CuYS2 (P212121), holes by HSE06 + spin-orbit coupling => Seebeck coefficient at 600 K and a carrier concentration of 1e+18 cm⁻³ 669 μV/K, Seebeck coefficient at 600 K and a carrier concentration of 1e+19 cm⁻³ 472 μV/K, Seebeck coefficient at 600 K and a carrier concentration of 1e+20 cm⁻³ 281 μV/K, Seebeck coefficient at 600 K and a carrier concentration of 1e+21 cm⁻³ 128 μV/K
BiTeSe (C2/m), electrons by HSE06 + spin-orbit coupling => Seebeck coefficient at 600 K and a carrier concentration of 1e+18 cm⁻³ -57 μV/K, Seebeck coefficient at 600 K and a carrier concentration of 1e+19 cm⁻³ -304 μV/K, Seebeck coefficient at 600 K and a carrier concentration of 1e+20 cm⁻³ -168 μV/K, Seebeck coefficient at 600 K and a carrier concentration of 1e+21 cm⁻³ -102 μV/K
SnAl2O4 (Ama2), holes by r2SCAN + spin-orbit coupling => Seebeck coefficient at 600 K and a carrier concentration of 1e+18 cm⁻³ 785 μV/K, Seebeck coefficient at 600 K and a carrier concentration of 1e+19 cm⁻³ 587 μV/K, Seebeck coefficient at 600 K and a carrier concentration of 1e+20 cm⁻³ 389 μV/K, Seebeck coefficient at 600 K and a carrier concentration of 1e+21 cm⁻³ 197 μV/K
LiAlSi (F-43m), holes by HSE06 + spin-orbit coupling => Seebeck coefficient at 600 K and a carrier concentration of 1e+18 cm⁻³ 394 μV/K, Seebeck coefficient at 600 K and a carrier concentration of 1e+19 cm⁻³ 386 μV/K, Seebeck coefficient at 600 K and a carrier concentration of 1e+20 cm⁻³ 199 μV/K, Seebeck coefficient at 600 K and a carrier concentration of 1e+21 cm⁻³ 60 μV/K